Computed values

| Compound | Space group | Theory | Result |
|---|---|---|---|
| Cu2Mn(AsO4)2 | P-1 | r²SCAN+U and HSE06 | electronic permittivity 3.62; ionic permittivity 13.8; refractive index 1.90; birefringence 0.077; reflectance below the gap 0.097; electronic polarisability 17.4 Å³ per formula unit |
| strontium lutetium oxide Sr3Lu4O9 | R3 | r²SCAN | electronic permittivity 3.73; ionic permittivity 12.4; refractive index 1.93; birefringence 0.029; reflectance below the gap 0.101; electronic polarisability 27.9 Å³ per formula unit |
| AsS2 | P-1 | r²SCAN and r²SCAN+rVV10 | electronic permittivity 7.91; ionic permittivity 10.8; refractive index 2.81; birefringence 0.908; reflectance below the gap 0.226; electronic polarisability 12.1 Å³ per formula unit |
| BaLaAuSe2S | Cmcm | r²SCAN and r²SCAN+rVV10 | electronic permittivity 7.05; refractive index 2.66; birefringence 0.163; reflectance below the gap 0.205; electronic polarisability 25.9 Å³ per formula unit; highest polar longitudinal frequency 261 cm-1 |